Simulation summary

Ga2Al2N3As [P3m1, trigonal], P = 20 GPa by MN15-L => density of states within about 0.2 eV of the Fermi level 0.177 states/eV per atom
ordered MoS0.5Se0.5Te [R3m, rhombohedral] by LDA => electron effective mass 0.59 electron masses
VHg2 [I4/mmm, tetragonal] by WC (remark: doubtful: it includes the strain energy of another functional's geometry) => formation energy 0.1 eV per atom
ordered Zr0.25Ti0.75C [Cmmm, orthorhombic] by r²SCAN => electron-phonon coupling constant λ 0.220, electrons' mean free path at 300 K 18.87 nm